crystal, symmetry, case, method, remark, ionization energy [eV], experimental value
mercury selenide (HgSe), Pnma, "atomically thin sheet, 1 layer", HISS, -, 5.82, HgSe (F-43m): ionisation energy = 5.8 eV (photoelectric threshold)
BaMgAsF, P4/nmm, "(100) slab, 6.5 Å film", r2SCAN, -, 3.65, -
SiBiTe3, R-3, "atomically thin sheet, 1 layer", HSE06+D3, -, 5.70, -
MgPb2S2Se, P3m1, "(11-20) slab, 10.1 Å film", EV93, -, 4.20, -
tin sulfide (Sn5S6), C2/m, "(110) slab, 11.8 Å film", r2SCAN+D3(BJ), "doubtful: the cells may differ in a second way, such as a distortion that only some of them made, so their differences needn't come from the stated change", 5.24, -
cadmium mercury sulfide (CdHg2S3), I-4m2, "(100) slab, 4.1 Å film", HSE06, -, 6.19, -
Ga3TeSeS, -, "Al-on-Ga substitution (Al_Ga) (next to 1 Ga and 3 Se) in a sheet, 1 in 18", HSE06, doubtful, 5.72, -
hexagonal K3Bi, P63/mmc, "(0001) slab, 10.9 Å film", LDA, -, 1.78, -